Simulation summary

polar orthorhombic (Pca21) Hf0.5Zr0.5O2, clamped to the polar phase's (101) plane at +3% biaxial strain, in its own lowest orientation, one quasi-random Hf16Zr16O64 cell / r²SCAN+rVV10 / mean qB(Hf): 2.74 e / mean qB(Zr): 2.69 e / mean qB(O): -1.36 e
antipolar orthorhombic (Pbca) Hf0.75Zr0.25O2 with uncompensated vacancies on 6.25% of the O sites, stress-free, one quasi-random Hf24Zr8O60 cell / r²SCAN+rVV10 / mean qB(Hf): 2.67 e / mean qB(Zr): 2.24 e / mean qB(O): -1.37 e